Calculated properties

formula	symmetry	system	theory	remark	result	observed
Cd2Mg8S8TeSe	Pm	-	MACE-MPA-0 (machine-learned potential)	-	volume per atom 25 A^3/atom	-
orthorhombic ruthenium diboride	-	(100) surface, slab thickness = 5.7 Å	LDA	-	density of states within about 0.2 eV of the Fermi energy 0.364 states/eV per atom	-
rutile hafnium dioxide	-	(100) surface, slab thickness = 12.0 Å	MACE-MPA-0 (machine-learned potential)	-	surface formation energy 1.1 J m-2	-
trigonal MoSeTe	P3m1	free-standing 2D crystal, 2 layers thick	LDA	-	cleavage energy 0.3 J m-2	-
tetragonal AlInLi₂Se₄	I-4	Ga dopant on an Al site, site fraction 1/4	PBEsol	-	lattice parameter a 5.922 angstrom; c-axis length 11.19 angstrom; ⟨d⟩ from the doped site to its 4 NNs 2.423 angstrom; atomic volume change ΔΩ/Ω0 0.148 %	-
monoclinic S (sulphur)	C2	-	PBE+D3(BJ)	-	lattice parameter a 7.497 angstrom; lattice constant b 4.325 angstrom; c-axis length 4.411 angstrom; crystallographic density Dx 2.233 g cm⁻³; mean NN distance 2.077 angstrom; mean S–neighbor distance (2 nearest neighbors) 2.077 angstrom	S (octahedral (orthorhombic), Fddd): density = 2.07 g/cm³ (273 K)
hexagonal Ge (germanium)	P6₃/mmc	-	LDA (VWN)	-	density of states within about 0.2 eV of the Fermi energy 0.444 states/eV per atom; ⟨vF⟩ 12.35 10⁵ m/s	-
rhombohedral FeBi₂ScO₆	R3	-	PBE0	not the ground state	theoretical maximum bandgap in the neighbourhood of the Fermi energy 4.091 eV; theoretical occupied-unoccupied gap 4.091 eV; maximum site-projected spin moment 4.196 μB	-
Ag2Ni3Sn2	C2/m	(001) surface, 5.0 Å film	PBE	doubtful: it includes the strain energy of another functional's geometry	surface formation energy 1.2 J m-2	-
monoclinic Al₂YGa₂N₅	Cm	-	r2SCAN	doubtful	average electron effective mass 0.46 m₀	-
orthorhombic WV	Cmmm	(100) surface, slab thickness = 6.2 Å	PBE	-	density of states within about 0.2 eV of the Fermi energy 1.911 states/eV per atom	-
InGaNAs	R3m	neutral N vacancy, 28-atom cell	PBE	doubtful	density of states within about 0.4 eV of the Fermi energy 0.194 states/eV per atom	-